First-principles data

When PdTi [Pm-3m] (at 16 GPa) is calculated with WC, the calculated energy gap is 0.00 eV. We ran BLYP on LaAg5Se4 [C2/m] (keeping the LaAg5S4 lattice) (remark: doubtful: the gap is so narrow that the bands may be crossed or inverted) and found that its calculated energy gap is 0.03 eV. We ran HSE06 on Hf6Zn4InPb [I4/mmm] (+2% biaxial strain in the (001) plane) and found that its calculated energy gap is 0.00 eV. When Cs2RbAsF6 [Fm-3m] ((110) biaxial strain, ε = -2.4%) is calculated with HSE06, the calculated energy gap is 5.73 eV.